We ran r2SCAN+rVV10 on a restructured bare (010)-oriented beta-Ga2O3 surface after exchanging 2.9 × 10¹⁴ O atoms/cm² for 2 Cl apiece (periodic surface cell, 1.37 nm² in area) (remark: a rebuilt layer, which a real surface needn't reach; from a provisional projection) and found that its average Cl–Ga ICOHP of added Cl bonded to 2 Ga is -4.53 eV and its mean Cl-Ga bond order (ICOBI) for added Cl bonded to 2 Ga is 0.55.